Relaxed structures from a DFT study of Cd on Al's site at the threading mixed (a+c) dislocation in AlN (P63mc)

They can include metastable forms and reference structures, such as a clean host or a free molecule. Learned potentials proposed many of the starting structures, and made any amorphous part.

The defect in the dipole's cell (Al335CdN336, charge -1), relaxed in r2SCAN:
672
Lattice="18.421 -18.8895 1.8583 18.7425 18.8895 -2.6399 0 0 9.9566" pbc="T T T"
N 13.597 11.728 -1.655
N 16.732 11.728 -1.456
N 22.898 11.659 -1.548
Al 27.489 7.238 -1.418
N 19.841 11.696 -1.423
Al 25.94 9.856 -1.274
N 21.563 14.377 -1.28
N 15.379 14.489 -1.345
N 18.49 14.417 -1.244
Al 26.064 4.587 -1.06
Al 24.434 7.213 -1.087
Al 13.522 9.911 -1.111
Al 15.12 7.191 -0.982
Al 22.877 9.875 -1.002
Al 24.464 12.522 -1.021
N 20.385 17.098 -0.977
N 17.304 17.152 -0.972
Al 18.263 7.211 -0.877
Al 21.367 7.205 -0.911
Al 16.666 9.912 -0.925
Al 19.791 9.895 -0.887
Al 15.168 12.646 -0.911
Al 27.881 2.041 -0.798
Al 16.835 4.51 -0.79
Al 19.956 4.519 -0.768
Al 23.029 4.528 -0.849
Al 18.311 12.6 -0.787
Al 21.41 12.571 -0.821
Al 34.481 0.978 -0.66
Al 31.405 1.259 -0.692
Al 24.823 1.872 -0.688
Al 18.675 1.819 -0.576
Al 21.758 1.823 -0.607
Al 16.973 15.328 -0.594
Al 20.074 15.284 -0.575
Al 23.573 -0.873 -0.393
Al 26.62 -0.754 -0.422
N 31.871 4.675 -0.315
Al 18.894 18.007 -0.279
Al 9.436 0.449 -0.068
Al 33.412 3.706 -0.109
Cd 28.727 -3.367 0.001
N 7.096 4.412 -0.007
Al 6.546 0.774 0.057
Al 3.488 0.865 0.061
Al 27.178 -6.235 0.186
N 30.787 -4.399 0.166
Al 13.18 -3.684 0.237
N 28.98 4.642 0.315
N 8.841 7.097 0.319
Al 5.429 3.536 0.392
N 10.379 4.266 0.496
N 27.44 7.252 0.462
N 10.417 9.911 0.486
N 8.719 -4.668 0.632
Al 8.62 3.433 0.611
N 25.9 9.883 0.61
Al 11.771 -6.375 0.708
Al 30.437 -6.184 0.655
Al 30.547 3.851 0.713
Al 7.199 6.208 0.711
N 11.97 7.111 0.675
N 7.175 -7.275 0.788
N 26.05 4.562 0.821
N 24.414 7.215 0.799
N 13.537 9.922 0.804
N 32.637 -1.609 0.89
Al 29.02 6.396 0.876
N 15.133 7.181 0.93
N 22.853 9.89 0.89
N 24.415 12.561 0.866
Al 10.26 -9.022 0.972
Al 10.274 -3.879 1
N 13.677 4.407 0.976
N 23.039 4.512 1.043
N 18.271 7.205 1.026
N 21.365 7.203 0.984
Al 27.475 9.006 1.035
N 16.672 9.918 0.982
N 19.783 9.904 1.012
N 15.169 12.661 0.999
Al 32.263 -3.466 1.11
N 27.929 1.95 1.089
N 16.854 4.491 1.118
N 19.97 4.506 1.132
Al 10.365 6.124 1.061
N 18.294 12.619 1.116
N 21.377 12.597 1.075
Al 8.747 -6.417 1.201
N 5.823 -4.576 1.166
N 34.491 1.028 1.246
N 31.413 1.382 1.204
N 24.859 1.829 1.212
Al 11.943 8.97 1.226
N 29.548 -0.561 1.305
N 12.497 1.609 1.336
N 15.601 1.76 1.32
N 18.696 1.8 1.326
N 21.781 1.806 1.293
Al 25.983 6.347 1.298
N 20.024 15.319 1.326
N 16.928 15.356 1.311
Al 27.62 3.74 1.372
Al 13.558 6.255 1.435
Al 24.411 8.986 1.367
Al 13.535 11.767 1.41
N 7.791 -1.971 1.5
N 20.517 -0.906 1.531
N 23.599 -0.896 1.507
N 26.677 -0.849 1.486
Al 22.929 6.308 1.54
Al 15.087 9.012 1.484
Al 22.912 11.653 1.541
N 4.722 -1.837 1.605
N 11.317 -1.334 1.636
N 14.349 -0.997 1.639
N 17.434 -0.919 1.572
Al 34.25 -0.812 1.592
Al 12.157 3.439 1.55
Al 24.613 3.635 1.63
Al 16.718 6.309 1.609
Al 19.841 6.311 1.638
Al 18.227 9.01 1.593
Al 21.335 8.99 1.556
Al 16.701 11.723 1.614
N 18.851 18.049 1.619
N 22.322 -14.391 1.713
N 19.206 -14.341 1.723
Al 7.383 -3.753 1.729
N 22.343 -3.615 1.735
Al 31.309 -0.54 1.717
Al 15.32 3.58 1.726
Al 21.547 3.612 1.749
Al 19.832 11.687 1.657
Al 15.276 14.456 1.713
N 19.242 -3.614 1.757
N 25.5 -3.595 1.797
N 9.41 0.481 1.795
Al 18.45 3.612 1.78
N 33.391 3.782 1.761
Al 18.449 14.392 1.832
Al 21.543 14.356 1.803
Al 18.83 -17.983 1.939
N 16.155 -14.269 1.875
N 20.935 -11.687 1.875
N 24.082 -11.739 1.939
N 22.554 -9.02 1.941
N 20.943 -6.317 1.878
N 24.073 -6.322 1.916
N 16.174 -3.635 1.867
N 6.555 0.815 1.947
Al 23.368 0.918 1.928
Al 26.468 0.987 1.855
Al 29.554 1.336 1.872
N 17.839 -11.645 1.97
N 19.434 -8.992 1.961
N 17.846 -6.309 1.963
Al 4.394 -3.646 1.981
Al 14.124 0.832 2.016
N 3.507 0.894 1.96
Al 17.194 0.897 1.995
Al 20.279 0.907 1.974
Al 33.028 1.998 2.011
N 16.347 -8.98 2.13
N 25.7 -9.035 2.071
N 27.232 -6.277 2.106
N 13.154 -3.76 2.104
Al 17.273 17.117 2.1
Al 20.355 17.071 2.099
Al 20.729 -15.3 2.212
N 14.772 -11.608 2.242
N 14.782 -6.342 2.186
Al 19.017 -1.802 2.21
Al 22.103 -1.798 2.18
Al 25.201 -1.767 2.176
Al 28.316 -1.677 2.208
Al 11.17 0.521 2.182
Al 17.66 -15.262 2.286
N 28.793 -3.534 2.285
Al 15.946 -1.826 2.286
Al 9.484 -1.49 2.336
Al 6.338 -1.021 2.281
Al 3.235 -0.927 2.334
N 5.452 3.57 2.299
Al 19.376 -12.583 2.449
Al 22.476 -12.618 2.429
N 13.272 -8.974 2.446
Al 20.82 -4.505 2.379
Al 23.951 -4.493 2.396
Al 12.898 -1.971 2.399
Al 20.989 -9.901 2.515
Al 19.412 -7.198 2.527
Al 22.517 -7.207 2.498
Al 17.743 -4.506 2.456
N 8.631 3.433 2.499
N 30.423 3.731 2.486
Al 16.321 -12.538 2.635
Al 17.906 -9.879 2.618
Al 24.111 -9.929 2.566
Al 25.658 -7.193 2.607
N 11.72 -6.344 2.587
N 30.437 -6.185 2.553
Al 27.16 -4.433 2.576
N 7.227 6.225 2.621
N 11.729 -11.597 2.659
Al 16.35 -7.203 2.693
Al 14.721 -4.553 2.655
Al 8.187 1.591 2.654
Al 5.104 1.741 2.658
Al 2.02 1.798 2.656
Al 27.253 -9.944 2.769
N 10.147 -3.664 2.771
Al 31.964 4.614 2.793
N 28.96 6.372 2.756
Al 14.845 -9.857 2.876
N 10.209 -8.996 2.853
Al 28.813 -7.123 2.9
N 27.427 8.986 2.918
Al 13.297 -12.489 3.029
Al 13.301 -7.211 3.01
N 32.206 -3.431 3.001
N 10.421 6.124 2.983
N 8.692 -6.363 3.08
Al 11.706 -4.557 3.104
Al 30.438 -4.298 3.099
Al 7.099 4.376 3.055
N 11.976 8.96 3.143
N 27.521 3.684 3.234
N 25.929 6.322 3.184
Al 11.792 -9.857 3.261
N 13.585 6.241 3.345
N 24.373 8.972 3.256
N 13.557 11.785 3.326
Al 10.267 -7.25 3.449
N 12.142 3.447 3.444
Al 29.092 4.622 3.426
N 22.887 6.288 3.433
Al 8.811 7.095 3.38
N 15.103 9.013 3.393
N 22.896 11.659 3.43
N 34.218 -0.768 3.486
N 24.544 3.606 3.519
N 16.714 6.297 3.513
N 19.816 6.296 3.537
N 18.225 9.01 3.496
N 21.316 8.986 3.451
N 16.715 11.74 3.523
N 7.284 -3.668 3.595
N 31.284 -0.526 3.59
N 15.298 3.56 3.633
N 21.497 3.585 3.647
Al 10.425 4.3 3.581
Al 27.489 7.238 3.56
Al 10.387 9.926 3.553
N 19.835 11.699 3.556
N 15.3 14.502 3.629
N 26.405 0.978 3.75
N 18.415 3.588 3.683
Al 11.951 7.129 3.735
Al 25.94 9.856 3.704
N 18.469 14.42 3.735
N 21.556 14.378 3.698
N 18.848 -17.95 3.841
Al 8.837 -4.628 3.751
N 23.311 0.887 3.827
N 29.522 1.335 3.758
Al 7.222 -7.259 3.886
N 4.327 -3.601 3.873
N 14.097 0.798 3.911
N 17.156 0.864 3.894
N 20.23 0.875 3.874
N 33.022 2.05 3.889
Al 26.065 4.586 3.917
Al 24.434 7.213 3.89
Al 13.506 9.941 3.856
Al 32.616 -1.663 3.955
Al 13.655 4.452 4.037
Al 15.115 7.2 3.994
Al 22.876 9.875 3.976
Al 24.462 12.522 3.957
N 20.38 17.098 4.001
N 17.29 17.155 4.004
N 20.747 -15.273 4.115
N 18.969 -1.835 4.109
N 22.05 -1.831 4.08
N 25.136 -1.795 4.072
N 28.212 -1.629 4.091
N 11.151 0.551 4.057
Al 23.031 4.526 4.128
Al 18.261 7.213 4.101
Al 21.367 7.205 4.067
Al 16.66 9.92 4.052
Al 19.789 9.897 4.091
Al 15.146 12.66 4.068
N 17.668 -15.23 4.182
N 15.902 -1.864 4.182
N 9.426 -1.385 4.239
N 6.281 -0.968 4.183
N 3.182 -0.882 4.235
Al 27.88 2.037 4.181
Al 16.834 4.513 4.188
Al 19.956 4.519 4.21
Al 18.303 12.602 4.192
Al 21.407 12.571 4.157
N 19.375 -12.563 4.346
N 22.488 -12.597 4.331
Al 5.834 -4.599 4.263
N 17.696 -4.535 4.349
N 20.778 -4.53 4.277
N 23.902 -4.522 4.299
N 12.877 -2.025 4.277
Al 34.475 0.976 4.318
Al 31.389 1.253 4.267
Al 24.83 1.863 4.286
N 20.982 -9.896 4.415
N 19.383 -7.208 4.423
N 22.501 -7.219 4.403
Al 29.553 -0.466 4.428
Al 12.499 1.676 4.406
Al 15.587 1.792 4.395
Al 18.676 1.819 4.402
Al 21.76 1.822 4.371
Al 16.944 15.333 4.373
Al 20.065 15.284 4.402
N 16.307 -12.513 4.521
N 17.884 -9.872 4.51
N 24.119 -9.928 4.473
N 25.656 -7.215 4.52
N 14.658 -4.588 4.539
N 27.068 -4.467 4.474
N 8.137 1.652 4.545
Al 17.358 -17.043 4.563
N 16.306 -7.215 4.582
Al 7.738 -2.046 4.599
Al 17.42 -0.895 4.649
Al 20.498 -0.888 4.609
Al 23.574 -0.875 4.586
Al 26.618 -0.771 4.558
N 1.978 1.841 4.556
N 5.065 1.786 4.557
N 27.282 -9.954 4.687
Al 4.689 -1.87 4.682
Al 11.288 -1.214 4.731
Al 14.337 -0.954 4.715
N 31.879 4.683 4.66
Al 18.887 18.007 4.698
Al 19.242 -14.375 4.805
Al 22.343 -14.418 4.787
N 14.808 -9.858 4.762
N 28.843 -7.131 4.819
Al 19.231 -3.596 4.835
Al 22.321 -3.598 4.805
N 13.259 -12.492 4.906
N 13.244 -7.236 4.894
Al 25.435 -3.559 4.861
Al 9.436 0.449 4.91
Al 33.412 3.702 4.869
Al 16.212 -14.313 4.967
Al 20.949 -11.699 4.953
Al 24.077 -11.747 5.008
Al 19.447 -8.989 5.042
Al 22.55 -9.015 5.015
Al 17.854 -6.295 5.047
Al 20.938 -6.303 4.956
Al 24.054 -6.3 4.993
N 11.622 -4.636 4.972
N 30.428 -4.267 5.016
Al 16.175 -3.609 4.952
Al 28.613 -3.442 5.036
Al 6.546 0.775 5.035
Al 3.487 0.865 5.04
N 7.097 4.414 4.971
Al 17.874 -11.66 5.056
N 11.746 -9.875 5.142
Al 25.679 -9.023 5.137
Al 16.376 -8.978 5.219
Al 27.189 -6.245 5.18
Al 13.18 -3.684 5.215
Al 14.83 -11.628 5.334
N 10.208 -7.279 5.328
Al 14.804 -6.322 5.28
N 28.985 4.648 5.286
N 8.842 7.102 5.298
Al 5.429 3.536 5.37
N 27.442 7.255 5.44
Al 13.317 -8.986 5.54
N 10.378 4.268 5.474
N 10.421 9.927 5.47
Al 30.375 -6.099 5.572
N 8.719 -4.668 5.611
Al 8.62 3.433 5.589
N 25.9 9.884 5.589
Al 11.771 -6.376 5.686
Al 30.557 3.863 5.684
Al 7.199 6.211 5.69
N 11.969 7.114 5.653
Al 11.791 -11.626 5.757
N 7.174 -7.275 5.767
N 26.047 4.572 5.797
N 24.412 7.218 5.777
N 13.536 9.927 5.772
N 24.415 12.561 5.844
N 32.61 -1.586 5.865
Al 29.022 6.4 5.853
N 15.131 7.183 5.906
N 22.852 9.891 5.868
Al 10.26 -9.022 5.95
Al 10.274 -3.88 5.978
Al 32.174 -3.425 6.048
N 13.677 4.408 5.954
N 23.034 4.518 6.02
Al 10.366 6.126 6.038
N 18.27 7.206 6.004
N 21.363 7.205 5.962
Al 27.475 9.008 6.013
N 16.671 9.919 5.959
N 19.782 9.905 5.99
N 15.174 12.668 5.983
N 5.82 -4.576 6.144
N 27.926 1.973 6.067
N 16.852 4.491 6.095
N 19.968 4.508 6.109
N 18.297 12.62 6.094
N 21.378 12.597 6.053
Al 8.747 -6.418 6.179
N 34.486 1.031 6.225
N 31.415 1.424 6.165
N 24.844 1.848 6.182
Al 11.944 8.974 6.203
N 29.544 -0.477 6.286
N 12.496 1.61 6.314
N 15.6 1.761 6.298
N 18.693 1.801 6.304
N 21.775 1.809 6.27
Al 27.621 3.759 6.347
Al 25.983 6.353 6.276
Al 24.411 8.988 6.346
N 20.029 15.32 6.302
N 16.943 15.361 6.278
N 26.597 -0.779 6.429
Al 13.558 6.256 6.413
Al 13.553 11.749 6.389
N 17.319 -16.999 6.461
N 7.79 -1.972 6.478
N 17.431 -0.918 6.55
N 20.509 -0.904 6.508
N 23.577 -0.887 6.483
Al 12.157 3.439 6.528
Al 22.927 6.312 6.518
Al 15.088 9.01 6.46
Al 21.335 8.991 6.534
Al 22.913 11.653 6.519
N 4.719 -1.837 6.583
N 11.317 -1.334 6.614
N 14.348 -0.996 6.617
Al 34.238 -0.808 6.57
Al 24.607 3.647 6.606
Al 16.718 6.31 6.586
Al 19.84 6.311 6.616
Al 18.227 9.01 6.571
Al 16.707 11.721 6.594
Al 19.834 11.686 6.635
N 18.854 18.049 6.597
N 22.322 -14.39 6.692
N 19.206 -14.341 6.701
Al 7.382 -3.753 6.707
N 19.236 -3.613 6.734
N 22.322 -3.614 6.708
Al 31.296 -0.501 6.697
Al 15.32 3.581 6.704
Al 21.545 3.615 6.727
N 33.392 3.789 6.741
Al 15.319 14.459 6.699
N 16.172 -3.635 6.845
N 25.417 -3.572 6.754
N 9.409 0.48 6.774
Al 26.447 1.027 6.833
Al 18.449 3.613 6.758
Al 18.458 14.393 6.809
Al 21.546 14.356 6.781
Al 18.828 -17.983 6.917
N 16.154 -14.271 6.852
N 20.934 -11.688 6.853
N 24.082 -11.738 6.917
N 17.839 -11.645 6.948
N 19.434 -8.992 6.939
N 22.553 -9.021 6.919
N 17.845 -6.309 6.942
N 20.941 -6.317 6.858
N 24.068 -6.319 6.9
N 28.502 -3.385 6.891
N 6.554 0.814 6.925
N 3.506 0.894 6.938
Al 23.362 0.927 6.904
Al 29.569 1.401 6.865
N 25.7 -9.031 7.047
Al 4.39 -3.646 6.959
Al 14.123 0.833 6.994
Al 17.193 0.897 6.973
Al 20.276 0.908 6.951
Al 33.029 2.008 6.99
N 16.348 -8.979 7.108
N 27.228 -6.274 7.074
N 13.153 -3.76 7.082
Al 28.23 -1.562 7.073
Al 17.279 17.118 7.08
Al 20.358 17.071 7.077
Al 20.728 -15.3 7.19
N 14.774 -11.606 7.219
N 14.782 -6.342 7.164
Al 19.012 -1.802 7.188
Al 22.091 -1.797 7.157
Al 25.176 -1.747 7.154
Al 11.169 0.521 7.16
Al 17.66 -15.263 7.264
Al 15.944 -1.825 7.265
Al 9.483 -1.49 7.314
Al 6.337 -1.022 7.259
Al 3.232 -0.927 7.312
N 5.451 3.569 7.277
Al 19.376 -12.583 7.428
Al 22.476 -12.618 7.407
N 13.272 -8.973 7.424
Al 17.74 -4.506 7.434
Al 20.809 -4.505 7.357
Al 23.917 -4.487 7.381
Al 12.897 -1.971 7.377
Al 20.989 -9.902 7.493
Al 24.112 -9.928 7.543
Al 19.41 -7.199 7.505
Al 22.514 -7.209 7.478
N 30.457 -6.134 7.517
Al 27.067 -4.393 7.491
N 8.631 3.432 7.477
N 30.417 3.738 7.453
Al 16.321 -12.539 7.613
N 11.731 -11.595 7.637
Al 17.905 -9.88 7.596
Al 25.66 -7.189 7.593
N 11.72 -6.344 7.565
Al 14.72 -4.553 7.634
Al 8.187 1.59 7.632
Al 5.104 1.74 7.636
Al 2.018 1.798 7.634
N 7.227 6.223 7.599
Al 27.255 -9.936 7.748
Al 16.35 -7.203 7.672
N 10.147 -3.663 7.748
N 28.96 6.372 7.734
N 10.21 -8.995 7.831
Al 31.96 4.614 7.772
N 8.863 8.933 7.806
Al 14.845 -9.856 7.855
Al 28.811 -7.093 7.877
N 27.427 8.986 7.897
Al 13.3 -12.485 8.008
Al 13.301 -7.21 7.988
N 32.251 -3.412 7.953
Al 7.099 4.375 8.033
N 10.421 6.122 7.961
N 8.692 -6.363 8.058
Al 11.706 -4.556 8.082
N 11.982 8.954 8.12
Al 11.793 -9.855 8.239
N 27.521 3.691 8.211
N 25.928 6.323 8.162
N 24.373 8.973 8.234
Al 30.697 -4.402 8.274
N 13.587 6.237 8.324
Al 10.267 -7.25 8.427
N 12.142 3.446 8.422
Al 29.092 4.624 8.409
N 22.887 6.29 8.412
Al 8.812 7.092 8.358
N 15.114 8.996 8.37
N 21.317 8.985 8.429
N 34.225 -0.766 8.464
N 24.54 3.613 8.497
N 16.717 6.292 8.491
N 19.818 6.294 8.516
N 18.23 9.005 8.474
Al 10.39 9.925 8.524
N 7.285 -3.667 8.573
N 31.296 -0.511 8.57
N 15.299 3.559 8.611
N 21.497 3.586 8.626
Al 10.424 4.298 8.559
Al 8.838 -4.627 8.728
N 26.39 1.007 8.733
N 18.416 3.587 8.661
Al 11.951 7.125 8.714
N 18.845 -17.95 8.819
N 23.308 0.891 8.807
N 29.556 1.391 8.763
Al 7.223 -7.259 8.865
N 4.328 -3.601 8.85
Al 32.626 -1.649 8.945
N 28.176 -1.441 8.9
N 14.096 0.798 8.889
N 17.156 0.864 8.872
N 20.229 0.876 8.852
N 33.029 2.056 8.872
N 11.151 0.551 9.035
Al 13.655 4.45 9.016
N 20.746 -15.273 9.093
N 18.968 -1.835 9.087
N 22.047 -1.829 9.059
N 25.135 -1.785 9.06
N 17.667 -15.229 9.16
Al 5.835 -4.599 9.242
N 15.901 -1.864 9.161
N 9.427 -1.385 9.217
N 6.282 -0.968 9.161
N 3.184 -0.881 9.212
N 19.375 -12.563 9.324
N 22.487 -12.599 9.309
N 17.694 -4.535 9.328
N 20.771 -4.529 9.257
N 23.876 -4.517 9.288
N 12.877 -2.025 9.256
N 20.981 -9.897 9.393
N 19.383 -7.209 9.402
N 22.498 -7.222 9.381
N 26.934 -4.542 9.36
Al 29.553 -0.439 9.378
Al 12.499 1.676 9.384
Al 15.586 1.791 9.373
Al 17.357 -17.042 9.541
N 16.307 -12.511 9.499
N 17.884 -9.871 9.489
N 24.116 -9.934 9.451
N 25.651 -7.238 9.503
N 14.657 -4.588 9.518
N 8.137 1.652 9.523
N 1.979 1.841 9.534
N 5.065 1.786 9.535
N 16.306 -7.215 9.56
Al 7.738 -2.047 9.577
Al 17.419 -0.895 9.628
Al 20.497 -0.887 9.587
N 14.807 -9.858 9.741
Al 4.69 -1.87 9.66
Al 11.288 -1.214 9.71
Al 14.336 -0.954 9.694
Al 19.242 -14.375 9.783
Al 22.342 -14.419 9.765
N 28.86 -7.119 9.797
Al 19.227 -3.596 9.814
Al 22.31 -3.595 9.788
Al 25.43 -3.568 9.834
Al 16.212 -14.31 9.946
N 13.258 -12.491 9.886
Al 20.949 -11.7 9.931
N 13.244 -7.236 9.872
Al 20.938 -6.303 9.934
Al 16.173 -3.609 9.93
Al 24.076 -11.75 9.986
Al 17.874 -11.659 10.034
Al 19.447 -8.989 10.02
Al 22.55 -9.016 9.993
Al 17.854 -6.295 10.025
Al 24.056 -6.301 9.965
N 11.621 -4.635 9.951
N 11.746 -9.874 10.12
Al 25.677 -9.033 10.117
Al 16.376 -8.978 10.197
Al 14.829 -11.628 10.313
N 10.208 -7.278 10.306
Al 14.804 -6.322 10.258
Al 13.316 -8.986 10.519
Al 11.79 -11.624 10.736
N 17.323 -16.997 11.439
